{"formula": "FePt4", "sg": "I4/m", "xc": "DFT (PBEsol)", "DOS near EF (about ±0.4 eV) [states/eV per atom]": 1.158, "degree of spin polarisation around EF [%]": -13.10, "G_VRH [GPa]": 86.07, "VRH Young's modulus [GPa]": 232.5, "stiffness matrix element C11 [GPa]": 359.4, "stiffness matrix element C12 [GPa]": 197.0}
{"formula": "ZnInSn", "sg": "F-43m", "xc": "DFT (PBEsol)", "heat of formation [eV atom⁻¹]": 0.05}
{"formula": "ceria (CeO2)", "sg": "Fm-3m", "case": "substitutional potassium impurity at the cerium site, substitution level 1/8", "xc": "RS-DDH", "calculated electronic gap between occupied and empty levels [eV]": 0.000}
{"formula": "InGa2Al2Sb5 (010)", "sg": "Cm", "case": "6.6 Å thick film", "xc": "optPBE-vdW", "ionization potential (IP) [eV]": 4.92}
{"formula": "Hf2ZrTiSe8", "case": "2D form", "xc": "DFT-LDA", "ionization potential (IP) [eV]": 5.82}
{"formula": "Ni3AgSn2Bi (010)", "sg": "Cm", "case": "8.3 Å thick film", "xc": "r2SCAN+rVV10", "DOS near EF (about ±0.2 eV) [states/eV per atom]": 0.606}
{"formula": "Sr8Ir4Co3Pt", "sg": "R3m", "xc": "r2SCAN meta-GGA", "magnetization M [Bohr magnetons per atom]": 0.41}
{"formula": "Au3In5Sn", "sg": "P3m1", "case": "neutral In vacancy (site 4 of 5), 36-atom cell", "xc": "r2SCAN meta-GGA", "average outward breathing displacement of the defect's nearest neighbours [Å]": 0.057, "maximum host-atom displacement [Å]": 0.162}